DFT results

Au4BaCa3 in P4/mmm by r2SCAN → Fermi-level DOS including spin-orbit effects 0.66 per eV per atom
C14H6Ag2N2O10U in P-1 by r2SCAN+SOC → spin splitting ΔE_VB 0.00 meV, coefficient α of the SOC-induced valence-band spin splitting 0.00 eV Å, spin splitting of the conduction band 0.00 meV, conduction-band spin-splitting constant α 0.00 eV Å
Ca2IrB10 in Pbam by r2SCAN → ε″ (interband, 0.5 eV) 19, ε″ (interband, 0.75 eV) 9.7, ε″ (interband, 1 eV) 7.5, ε″ (interband, 1.25 eV) 6.4, ε″ (interband, 1.5 eV) 4.8, ε″ (interband, 2 eV) 8.7
Ce2CuTc3 in C2/m by r2SCAN → perceptual lightness L* 84, color coordinate a* 1, CIELAB yellow-blue coordinate b* 0.00, C*_ab 1
YAg2Zn3 in P6/mmm by r2SCAN → volume 18 Å³/atom
Al4IrLa2Rh in Amm2 by r2SCAN → σ_abs/V for a small spherical nanoparticle in water at λ = 400–700 nm 18 μm²/μm³, σ_abs/V for a small spherical nanoparticle in water at λ = 700–1350 nm 6.0 μm²/μm³
La4O2P3Sr2 in I4/mmm by r2SCAN+rVV10 → elastic stiffness constant C11 127 GPa, elastic stiffness constant C12 58.6 GPa, elastic stiffness constant C13 36.9 GPa, elastic stiffness constant C33 135 GPa, elastic stiffness constant C44 29.9 GPa, elastic stiffness constant C66 40.4 GPa
LaGe2 in Cmmm by r2SCAN → bare Drude plasma energy 5.31 eV, smallest principal value of unscreened ħω_p 3.91 eV, lowest plasmon frequency 13.40 eV, Q_LSP (−ε′/ε″) at 633 nm 0.10, solar absorptance at zero transmittance 41 %, daylight transmittance of a 10 nm film 28 %
Ag3Ca3P in Cmcm by r2SCAN → reflectance at a wavelength of 450 nm 40 %, reflectance at a wavelength of 550 nm 51 %, reflectance at a wavelength of 633 nm 57 %, reflectance at a wavelength of 650 nm 57 %
InNiSn3 in C2/m by r2SCAN → 3d orbital population per Ni atom (occupied states) 8.9, centre of gravity of the occupied Ni 3d states with respect to the Fermi energy -2.27 eV, 5s orbital population per In atom (occupied states) 1.3, centre of gravity of the occupied In 5s states with respect to the Fermi energy -5.24 eV, 5p orbital population per In atom (occupied states) 1.9, centre of gravity of the occupied In 5p states with respect to the Fermi energy -4.02 eV
AsGa3Te3 in Pmn21 by r2SCAN → r2SCAN gap without SOC 0.36 eV
Ca3PbF2 in Cmcm by HSE06 → computed minimum direct band gap 1.27 eV, computed E_g^SOC 0.97 eV, computed minimum vertical band gap in the presence of SOC 0.97 eV
H4Pu2Se in R-3m by r2SCAN → conduction-band effective mass 4.30 mₑ
BiMgPt in F-43m by r2SCAN → NN Mg–Pt separation 2.80 angstrom, NN Pt–Bi separation 2.80 angstrom
EuFeTeO6 in P-31c by r2SCAN+U → size of the spin moment per europium atom with spin-orbit interaction included 6.00 μ_B, size of the spin moment per iron atom with spin-orbit interaction included 3.99 μ_B, spin contribution to the total magnetic moment with SOC 10.98 μB per formula unit
GeInLa in Cmcm by r2SCAN → D(E_F) 0.30 per eV per atom